Computed values

r²SCAN predicts that one impact of a neutral 50 eV Ar atom on (100)-oriented Si slab with a 2×1 reconstruction and every dimer atom singly terminated by Br (incident at 30° from the normal, on a line that passes 1.73 Å from Br 2.1 Å above the top and 1.54 Å from Si 1.2 Å below the top, slab at 0 K, at the moment of the greatest force on the projectile) (remark: not checked against measurements; one trajectory, not a mean) has a potential energy (relative to the slab at rest and the projectile far away) of 23.24 eV.
r2SCAN on r2SCAN+rVV10 geometries predicts that a Co atom (bonded to 4 C and Co) of intact adsorbed dicobalt hexacarbonyl tert-butylacetylene on pristine (0001) facet of β-phase Si3N4 (coverage 0.67 × 10¹⁴ cm⁻²) (remark: the surface is metastable, as it has a lower form; partly dissociated, with a bond stretched by over 18%; at best metastable, as a reacted form is lower; a bond of the surface opens) has a Bader charge of Co (ground state) of 0.71 e, a Bader charge of Co (with the core hole, counting its charge) of 0.52 e and an adsorbate's gain of Bader electrons with the core hole (which overstates the charge transfer) of 0.50.
r2SCAN+rVV10 predicts that a ferroelectric Pca2_1 Hf0.5Zr0.5O2(001) film sandwiched between N-terminated TiN(111) electrodes under short-circuit conditions (8 cation planes thick, ordered alloy, rock-salt TiN strained to fit the film, abrupt single-domain model, polarization counted from cubic fluorite, with 1 O added for each outermost cation at its top interface, polarized toward the top interface, at the interface that the polarization points away from) (remark: not checked against measurements; an electrode reconstructed) has an areal density of contacts from the film's O to the electrode's Ti of 8.8 per nm², a shortest length of contacts from the film's O to the electrode's Ti of 1.96 Å, a mean length of contacts from the film's O to the electrode's Ti of 2.12 Å, an areal density of contacts from the film's Hf to the electrode's Ti of 5.0 per nm², a shortest length of contacts from the film's Hf to the electrode's Ti of 3.13 Å and a mean length of contacts from the film's Hf to the electrode's Ti of 3.51 Å.
r²SCAN predicts that ZnTe (space group F-43m) doped with 2.8×10²⁰ cm⁻³ Br occupying 1.56% of the Te sublattice (periodically arranged neutral impurities, cell dimensions from r2SCAN+rVV10 for the undoped crystal, no spin-orbit interaction) (remark: not checked against measurements; the Fermi level is uncertain; the sampled k-points may miss some valleys) has a Fermi level above the conduction band edge of 0.583 eV.
r2SCAN+rVV10 gives a surface O atom (bonded to 3 Hf, and to Hf of the adsorbate; 1.3 Å below the adsorbate-free surface's top heavy atom) beside the adsorbed product of the step O-Hf(NMe2)3* + O → O-Hf(NMe2)2(NMeCH2)* + OH (earlier: Hf(NMe2)4 binds at O-H and loses NMe2 as HNMe2) on hydroxylated monoclinic HfO2(-111), with 2.3 terminal OH and 2.3 bridging OH per nm² (coverage 0.76 per nm²) (remark: the product may have lower forms) a shortest bond length O-Hf of 2.19 Å, a longest bond length O-Hf of 2.29 Å and a bond length O-Hf (to the adsorbate) of 2.20 Å.
r2SCAN+rVV10//rev-vdW-DF2 gives the reaction Ir(EtCp)(chd)* → Ir(cyclo[C(CHCH3)CHCHCHCH])(chd)* + H* on Ir(111) precovered with 5.6 CO per nm² (1.61 nm² cell, chd: 1,3-cyclohexadiene) (remark: the same calculation in rev-vdW-DF2 missed its lab check on clean surfaces' barriers; any barrier to entering the layer is left out) an energy of the transition state relative to the gas-phase reactant of -0.81 eV.
PBEsol ΔSCF on r2SCAN+rVV10 geometries predicts that a C atom (in C2H6GaO; bonded to 3 H and C) of the adsorbed product of the step O-GaEt2* + H2O → O-GaEt(OH)* + C2H6 (earlier: GaEt3 binds at O-H and loses Et as C2H6) on hydroxylated rutile SnO2(110), with 4.7 terminal OH and 4.7 bridging OH per nm² (coverage 0.78 per nm²) (remark: not checked against measurements; the product may have lower forms) has a core-level C 1s binding-energy shift (relative to C bonded to 3 H and C in gaseous GaEt3) of -0.60 eV.
r2SCAN ΔSCF on r2SCAN+rVV10 geometries predicts that an N atom (bonded to H, N and C) of intact adsorbed benzotriazole on CoSi2(111) (bare, Si-Co-Si termination) (coverage 0.91 × 10¹⁴ cm⁻²) (remark: not checked against measurements) has a core-level N 1s binding-energy shift (relative to N bonded to H, C and N in gaseous benzotriazole, after adding the adsorbate-free surface's work function) of -0.43 eV, an initial-state part of the N 1s shift (relative to N bonded to H, C and N in gaseous benzotriazole, after adding the adsorbate-free surface's work function) of 2.39 eV and a final-state (screening) part of the N 1s shift (relative to N bonded to H, C and N in gaseous benzotriazole, after adding the adsorbate-free surface's work function) of -2.82 eV.
r2SCAN+rVV10 gives the band of the Si-Cl stretch of Cl bonded to Si (one mode per cell) at the reacting site after the step O-SiMe3* + SiH2Cl2 → O-SiH2Cl* + SiMe3Cl (earlier: SiMe3(NMe2) binds at O-H and loses NMe2 as HNMe2) on α-cristobalite SiO2(101) with 4.9 single silanols per nm² (1.6 nm² cell) (remark: such values missed their lab check in r2SCAN+rVV10; the product may have lower forms) a harmonic wavenumber of 525 cm-1 and a harmonic wavenumber with D in place of H of 514 cm-1.
ωB97M-V/SMD//B3LYP-D4 gives the second intermediate in the aqueous cleavage of the Ge-Ge bond of GeH(GeH3)(OH)-GeH3 (a cluster model of germanium) by water (helped by NH3) (3 further explicit waters, etchant at 1 mol/L, associative path; at this point: with the bond broken and a new group on the center) an intrinsic atomic orbital charge on the central Ge of 1.02 e and an intrinsic atomic orbital charge on the leaving Ge of -0.39 e.
HSE06 gives Os_{Mg} in B1 magnesium monoxide (net spin moment: 0 μB for charge 0, 1 μB for charge -1) (remark: from an extrapolated curve; such barriers missed their lab check, and real ones can be far lower) a classical capture barrier from the configuration-coordinate curves (electron capture at charge 0) of 0.44 eV and a Marcus capture barrier (electron capture at charge 0) of 0.43 eV.
r²SCAN gives a Ga atom (bonded to 4 O and 1 H; to 4 O without the defect; 1.72 Å from the defect) at interstitial H (charge -1; as H on metal; nearest metals Zn at 1.6 Å, Ga at 1.7 Å, Ga at 3.1 Å, Zn at 3.2 Å and Zn at 3.4 Å) in amorphous Ga-Zn-O with Ga:Zn = 1:5 (remark: not checked against measurements; a learned potential made the glass; usually not the lowest form at this charge; without the cell's charged background, about 0.2 eV higher per unit of positive charge; with the core hole its sign may differ) an initial-state Ga 1s binding-energy shift (relative to its element's mean in the defect-free film) of -0.07 eV and an initial-state Ga 1s binding-energy shift (relative to the same atom without the defect) of -0.23 eV.
optB88-vdW on rev-vdW-DF2 geometries predicts that an ordered monolayer of the amine C18H39N (R-NH2 → RNH2*, R = octadecyl) on clean rutile TiO2 (110) surface (remark: not checked against measurements; sensitive to the slab's thickness; a small difference, which magnifies errors; at one density or more, not every molecule is bonded to the surface) has a reaction energy per added molecule (on going from 3.49 to 5.23 per nm², negative if favourable) of -2.7 eV.
HISS predicts that Cu_{Si} in 3C-carborundum (net spin moment: 2 μB for charge +1, 3 μB for charge 0) (remark: the spin is unsure; such barriers missed their lab check, and real ones can be far lower) has a classical capture barrier from the configuration-coordinate curves (hole capture at charge 0) of 0.00 eV and a Marcus capture barrier (hole capture at charge 0) of 0.00 eV.
HSE06 gives C_{O}-Cl_{O} in α-aluminum(III) oxide (charge 0, spin 1/2, about C1 symmetry, nucleus: Al with 5 O at 1.84 to 2.22 Å and 1 C at 1.97 Å, 1.97 Å from the atom with the most spin) a quadrupole coupling eQVzz/h of ²⁷Al of -12.2 MHz, a field-gradient asymmetry η of 0.17, a net spin on the atom (in its Voronoi cell) of 0.020 electrons, a net s spin on the atom (in its PAW sphere) of 0.003 electrons, a net p spin on the atom (in its PAW sphere) of 0.005 electrons and a net d spin on the atom (in its PAW sphere) of 0.004 electrons.
HSE06 gives O-site C with added H close to the a-Al2O3/a-InGaZn4O7 interface (in the amorphous Al2O3, 0.3 Å away from interface 1) (remark: one site in one model; one charge is only metastable; this method missed its lab check) a transition level above valence band of amorphous InGaZn4O7 (+1/0) of 3.01 eV.
ωB97M-V/SMD//B3LYP-D4 gives the fourth intermediate in the aqueous cleavage of the Si-Si bond of SiH2(NH2)-SiH3 (a cluster model of silicon-rich nitride) by F⁻ (3 further explicit waters, etchant at 1 mol/L, associative path; at this point: with the bond broken and a new group on the center) an intrinsic atomic orbital charge on the central Si of 1.39 e and an intrinsic atomic orbital charge on the leaving Si of -0.31 e.
LAK on r2SCAN geometries gives a Ga atom (neighbours O at 1.82, 1.86 and 1.94 Å; H at 1.66 Å; nearest metal In at 3.16 Å; 1.66 Å from the defect) at an O vacancy holding one H (charge +1; as H on metal; the missing O was bonded to 2 In and 1 Ga; nearest metals Ga at 1.9 Å, In at 2.1 Å, In at 2.4 Å, Ga at 3.0 Å and In at 3.1 Å) in amorphous In-Ga oxide (In:Ga = 2:1) (remark: such values missed their lab check; a learned potential made the glass) a quadrupole coupling C_Q of ⁷¹Ga of 24.1 MHz and a field-gradient asymmetry η of 0.61.
HSE06 ΔSCF gives a Si atom (bonded to 1 H at 1.47 Å, 2 Si at 2.34 to 2.35 Å and 1 Ge at 2.39 Å; bonded to the added H; 4.6 Å into the Si0.75Ge0.25 from the Si0.75Ge0.25/SiO2 interface at the channel's upper face) at a Si vacancy with added 3 H (charge -1; 3.2 Å into the Si0.75Ge0.25 from the Si0.75Ge0.25/SiO2 interface at the channel's upper face) in a stack of HfO2/SiO2 on Si0.75Ge0.25(001) strained to Si (remark: atoms' shifts narrowly missed their lab check; one small model of the interface; the alloy is an ordered stand-in; the frozen core made Si's shifts 12% too large in test molecules) a core-level Si 2p binding-energy shift (relative to the same atom without the defect) of -0.48 eV.
r2SCAN+rVV10 gives Zn+Sn co-substituted AlN in the zinc blende structure (cation site fractions: Zn 12.5%, Sn 12.5%) (stress-free, Al36Zn6Sn6N48 SQS supercell, one configuration) a volume per cation site of 22.17 Å³.
r2SCAN+rVV10 gives a single S atom adsorbed on Nb(110) (remark: this method missed its lab check on barriers) a hopping diffusion barrier in the easiest direction of 0.622 eV.
HISS + transition-state theory with r2SCAN prefactors predicts that an interstitial O2 molecule in amorphous In-Ga-Zn oxide (In:Ga:Zn = 3:2:1) (mean over sites beside voids) (remark: a learned potential made the glass; not checked against measurements; it may sooner change its charge at most sites; a lower hop is often missed; one hop doesn't show how mobile it is) has a log10 of the lowest-barrier hop's rate per second (charge 0, O2 moves to another place, at 100 °C) of -14.8, a log10 of the lowest-barrier hop's rate per second (charge 0, O2 moves to another place, at 250 °C) of -7.1 and a log10 of the lowest-barrier hop's rate per second (charge 0, O2 moves to another place, at 400 °C) of -2.8.
HSE06 predicts that Y_{Zr}-Vac_{O} in m-zirconium(IV) oxide (charge 0, spin 1/2, on the O site with 3 Zr at a mean 2.09 Å, about C1 symmetry, nucleus: O with 2 Zr at 2.03 to 2.07 Å and 1 Y at 2.24 Å, 3.67 Å from the atom with the most spin) has an isotropic ¹⁷O hyperfine coupling a of -6.42 MHz, an axial ¹⁷O hyperfine coupling b (A∥ = a + 2b) of -1.77 MHz, a quadrupole coupling eQVzz/h of ¹⁷O of 1.29 MHz, a field-gradient asymmetry η of 0.26, a net spin on the atom (in its Voronoi cell) of 0.028 electrons and a net s spin on the atom (in its PAW sphere) of 0.001 electrons.
r²SCAN gives the (103)[010] symmetric tilt grain boundary in C11b MoSi2 (36-site bicrystal, 3.2 Å wide at its narrowest, GBs every 12 Å, 450 eV basis cutoff, strained along the GB normal at 0 K with lateral lattice constants fixed, ε = 0 at the pristine bicrystal length, positive = tensile) (remark: not fully relaxed) a normal stress (at 14.25% strain) of 23.5 GPa and a normal stress (at 15% strain) of 22.0 GPa.